We ran rev-vdW-DF2 on the reaction Ir(CH2CHCHCH2)(Cp)* → Ir(cyclo[CCHCHCHCH])(CH2CHCHCH2)* + H* on Ir(211) precovered with 7.7 NH per nm² (1.82 nm² surface supercell) and found that its C-H bond length in the transition state (breaking bond) is 1.55 angstrom, its ν‡ (magnitude of the imaginary frequency, fixed slab) is 850 cm-1, its net adsorbate charge at the transition state from Bader analysis is -0.19 e and its ΔZPE‡ (forward) is -0.22 eV.